{"compound": "Sm-211 (BaSm2CuO5)", "method": "revPBE+D3", "remark": "of the electrons alone, at long wavelengths", "refractive index": 2.56, "birefringence": 0.516}
{"compound": "Heusler Co2MnSn", "measured": "a = 5.984 Å (L2_1 Heusler)", "method": "r²SCANh", "lattice constant a [Å]": 6.088}